Simulation summary

formula & symmetry & case & functional & remark & ΔE_f [eV/atom] & expt. \\
\hline
TiSiC2 & P3m1 & - & DFT (PBE) & doubtful: it includes the strain energy of another functional's geometry & -0.2 & - \\
CSi15 & Amm2 & - & DFT (PBEsol) & - & 0.1 & - \\
GeO2 & I4_1/amd & - & SCAN & - & -1.8 & GeO2 (amorphous): formation enthalpy = -128.4 kcal/mol (298 K) \\
Sn6TeS2Se3 & Cm & - & DFT (PBEsol) & - & -0.4 & - \\
W3VS6Se2 & Imm2 & - & PBE+D3(BJ) & - & -0.9 & - \\
AlB5N6 & P-62m & - & revTPSS & doubtful: it includes the strain energy of another functional's geometry & -1.0 & - \\
Sb2TiAlO6 & Pmm2 & - & DFT (PBEsol) & - & -2.1 & - \\
MnV2P2O10 & Fdd2 & - & PBE+U & - & -2.5 & - \\
FeMnPtNi & Pmmm & - & DFT (PBE) & not the ground state; doubtful: it includes the strain energy of another functional's geometry & -0.1 & - \\
TiTaNi2Si4 & P2/m & - & PET-OMat-S (machine-learned potential) & - & -0.4 & - \\
Sc3Mn3Sn2 & P-6m2 & - & AM05 & - & -0.1 & - \\
Ba2ZrTe4 & I4/mmm & - & DFT (PBEsol) & doubtful: it includes the strain energy of another functional's geometry & -1.3 & - \\
Ga4InN5 & Immm & - & DFT (LDA) & doubtful: it includes the strain energy of another functional's geometry & -0.2 & - \\
ScGa2AlN4 & Cm & - & DFT (r2SCAN) & doubtful: it includes the strain energy of another functional's geometry & -1.0 & - \\
BiTaSe4 & Cmmm & - & DFT (PBE) & - & -0.4 & - \\
CdZnS2 & P-6m2 & - & DFT (PBEsol) & - & -0.5 & - \\
Al4HfC4 & P-3m1 & - & DFT (r2SCAN) & doubtful: it includes the strain energy of another functional's geometry & -0.4 & - \\
GaAl2N3 & P3m1 & P3m1-type order, 33% pairs of dissimilar atoms & PET-OMat-S (machine-learned potential) & - & -1.1 & - \\
Ba2H3NO6 & P-62m & - & DFT (r2SCAN) & - & -1.7 & - \\
Cu2NbN2Br & P-6m2 & - & SevenNet-l3i5 (machine-learned potential) & - & 0.0 & - \\
Ir2GeSi & P2_1 & - & DFT (PBE) & - & -0.3 & - \\
MoSeTe & P-6m2 & - & DFT (LDA) & doubtful: it includes the strain energy of another functional's geometry & -0.5 & - \\
ScInN2 & Cm & - & DFT (PBEsol) & - & -0.9 & - \\
Y3InAlN5 & Cm & - & WC & doubtful: it includes the strain energy of another functional's geometry & -1.2 & - \\
Cd5Sn & R32 & - & DFT (PBE) & - & 0.0 & - \\
VMoBr6 & P-31m & - & vdW-DF-cx & - & -1.0 & - \\
Sn5Ge2Si5 & P3m1 & - & PET-OMat-S (machine-learned potential) & - & 0.2 & - \\
Cs2LiAsBr6 & P4/mmm & - & revTPSS & doubtful: it includes the strain energy of another functional's geometry & -1.3 & - \\
LiScTe2 & R3m & - & DFT (PBE) & doubtful: it includes the strain energy of another functional's geometry & -0.9 & - \\
Y3Sc2N5 & R-3m & - & vdW-DF-cx & doubtful: it includes the strain energy of another functional's geometry & -2.0 & - \\
AuAgO & F-43m & - & SevenNet-0 (machine-learned potential) & - & 0.3 & - \\
YAgTi2O6 & Pmn21 & - & SevenNet-0 (machine-learned potential) & - & -2.7 & - \\